* ordered SnS0.4Se0.4Te0.2 (R3m), using the Pb5S2Se2Te cell parameters: r²SCAN mean NN distance 2.902 angstrom, average distance from the Sn site to its 6 nearest neighbors 3.097 angstrom
* Pt5Ni (P4/mmm), spins antiparallel between neighbouring (110) planes: HSE calculated E_g 0.00 eV